Computed values

Within PBEsol, a random distribution of Mg on the Mo sublattice of molybdenum (space group Im-3m, #229) (6.0 per 100 lattice sites) is found to have a typical distance from Mg to the nearest Mg of 3.18 Å, a typical distance from Mg to the nearest Mo of 2.74 Å and a typical distance from Mo to the nearest Mo of 2.66 Å.